Computed values

formula & symmetry & case & functional & calculated direct band gap [eV] \\
\hline
GeSc₂Se₂Te₂ & #44 & -1% biaxial strain parallel to (001) & DFT (r2SCAN) & 0.471 \\
SnGeSe₄ & #82 & +0.75% biaxial strain parallel to (001) & HSE06@PBE & 2.201 \\